DFT results

Si3H8 on the PF3-modified NiSi2(111) slab (silicon termination, initial PF3 surface density 1.7 per nm²), A = 1.15 nm² by rev-vdW-DF2 (remark: this method missed its lab check on clean surfaces) -> adsorption energy (negative if bound) -0.62 eV, change in adsorption energy from the clean surface (positive if weaker) -0.09 eV
SiH3OC(CF3)(CHC(CF3)(O)) on Rh(100) by RPBE//rev-vdW-DF2 (remark: the same calculation in rev-vdW-DF2 missed its lab check; some starts fell apart, so it may be short-lived) -> adsorption energy (negative if bound) -0.40 eV, formation energy (against H2O(g), CH4(g), SiH4(g), HF(g) and H2(g)) 10.91 eV